r2SCAN+rVV10 run on Mo(110) (clean surface), reaction [C3H5O]* + MoCl5 → Cl* + [C3H5O]MoCl4* at a full inhibitor layer of acetone (bound by acetone → C3H5O* + ½ H2; 4.6 per nm²), slab cell with a surface area of 1.54 nm² (remark: not checked against measurements) finished: ΔE_rxn (separated reactants → adsorbed products) = -2.09 eV